Simulation summary

## PtZrSi₂ [Pmma]
r2SCAN meta-GGA results
density of states within about 0.2 eV of the Fermi level: 0.474 states/eV per atom

## Zn₂Ca [Imma], at 2 GPa
DFT-LDA results
density of states within about 0.2 eV of the Fermi level: 0.484 states/eV per atom